DFT results

[perturbation theory (r²SCAN)] Ag₃P₆Sn₅ (#217), temperature: 900, bands: hse06, carriers: electrons, doping: 19: ε∞ used in AMSET = 15.5